Computed values

[DFT (r2SCAN)] Ni9Te2S4 (space group P321, trigonal): calculated VBM–CBM gap = 0.00 eV
[DFT (r2SCAN)] Mn3Fe13 (space group Amm2): maximum magnetic moment on an individual atom = 3.53 μB, saturation magnetisation μ_0M_s = 2.21 T, abs(P(E_F)) = 47 %, FM stabilisation energy against the most favourable competing order = -9 meV per magnetic atom